Measurements on AsSBr (phase not stated) find a band gap of 2.5 eV (thermal gap from conductivity, conductivity versus temperature). monoclinic AsSBr (P2_1/m) was studied in TASK, where its computed E_gap equals 1.9 eV.
As measured, bulk MoRh (phase not stated) has a band gap of 0 eV (a metal, no gap). The (110) facet of tetragonal MoRh (P4/mmm) (7.7 Å film) was studied in HSE06, where its computed E_gap equals 0.0 eV.
Within BLYP, rhombohedral FeCo2Ni (R3m) is found to have a computed E_gap of 0.0 eV.
Within HSE06, a sheet of WSnS4 (Pmmn) (4 layers) is found to have a computed E_gap of 0.0 eV.